Calculated properties

the RPA on the bulk modulus (on r2SCAN's orbitals) predicts that Ca2Ti3O8 (space group C2/m) has a RPA bulk modulus of 136 GPa.
the RPA on the bulk modulus (on r2SCAN's orbitals) predicts that SiPN3 (space group P2_1) has a RPA bulk modulus of 141 GPa.
the RPA on the bulk modulus (on r2SCAN's orbitals) gives In3S (space group R-3m) a RPA bulk modulus of 40.6 GPa.
the RPA on the bulk modulus (on r2SCAN's orbitals) predicts that Sn4Ni2Co (space group C2/m) has a RPA bulk modulus of 121.5 GPa.
the RPA on the bulk modulus (on r2SCAN's orbitals) gives La2MgTiO6 (lanthanum magnesium titanate) (space group P2_1/c) a RPA bulk modulus of 158.5 GPa.
the RPA on the bulk modulus (on r2SCAN's orbitals) gives BeZnO2 (space group I-42d) a RPA bulk modulus of 185 GPa.